When LaCoHf2N4 in Cmcm, #63 is calculated with r²SCAN, the formation energy is -1.51 eV/atom.
We ran r2SCAN+rVV10 on a (001)-oriented NaCdInBi2 surface in P2/m, #10 and found that its surface energy is 0.34 J/m².